DFT results

Task: estimate the WC result for HfTiCN [C2/m] ((1,1) superlattice).
Answer: DOS within ~0.4 eV of EF 0.304 states/eV per atom

Task: estimate the rev-vdW-DF2 result for MoVS4 [P-6m2].
Answer: total magnetic moment per atom 0.12 μB per atom

Q: What does DFT (LDA) give for ordered Sn0.5Ge0.5Te [Cm]?
A: The formation enthalpy is -0.21 eV per atom.

Q: What does DFT-PBE give for TiWCo4Al2 [P4/mmm] (2 + 2 superlattice)?
A: The V/N is 12.7 Å^3/atom.

Q: What does DFT (LDA) give for a sheet of BiSbSeTe2 (two layers, turned 180°, Te over Se) (remark: doubtful)?
A: The electron affinity is 4.72 eV.

Q: What does PET-OMAD-S (machine-learned potential) give for NbWMo6 [Pmmm] ((1,1) superlattice)?
A: The modulus of rigidity (Hill average) is 91.34 GPa and the Hill-averaged Young's modulus is 244.3 GPa.

Q: What does DFT-r2SCAN give for SrNaInHg [P4/nmm] ((1,1) superlattice)?
A: The formation enthalpy is -0.36 eV per atom.

Task: estimate the rev-vdW-DF2 result for a two-dimensional structure of NbSe2 (niobium(IV) selenide) (bilayer, 0° twist, Se atop Se).
Answer: DOS within ~0.2 eV of EF 0.921 states/eV per atom and bilayer E_bind per unit area 0.273 J/m^2

Q: What does PBE+D3(BJ) give for a two-dimensional structure of ZrNBr (zirconium nitride bromide) (bilayer, 180° twist, Br on top of N)?
A: The bilayer E_bind per unit area is 0.302 J/m^2.

Task: estimate the DFT-PBEsol result for SnGeSi2O8 [Pm] ((2,2) superlattice).
Answer: mass per unit volume 5.598 g/cm³, mean NN distance 1.833 angstrom, lattice constant a 8.754 angstrom, b 2.868 angstrom, cell length c 8.875 angstrom and β angle of the conventional unit cell 90.17 deg

Q: What does revPBE+D3(BJ)-ATM give for a two-dimensional structure of Y2Te2Se (double layer, interlayer rotation 180°, Te–Te eclipsed across the interface)?
A: The ionization potential is 5.58 eV.

Q: What does DFT-PBE give for PdPtBiSn [P3m1] ((1,1) superlattice)?
A: The V/N is 22.1 Å^3/atom.

Task: estimate the DFT (LDA) result for Ag5CuInSn [Pmm2] (1 + 1 superlattice).
Answer: DOS within ~0.4 eV of EF 0.293 states/eV per atom

Task: estimate the DFT-HSE06 result for a two-dimensional structure of WS2 (tungsten(IV) sulfide).
Answer: ionization potential 6.06 eV

Q: What does DFT-r2SCAN give for TaNbW2C2N2 [Pmm2] ((1,1) superlattice)?
A: The mass per unit volume is 13.50 g/cm³, the mean NN distance is 2.208 angstrom, the lattice constant a is 2.859 angstrom, the b is 2.936 angstrom, the cell length c is 10.16 angstrom and the Ta–neighbour distance averaged over the 6 closest atoms is 2.209 angstrom.

Task: estimate the DFT-r2SCAN result for a two-dimensional structure of TaSSe (parallel bilayer, Se-on-S stacking).
Answer: DOS within ~0.2 eV of EF 0.769 states/eV per atom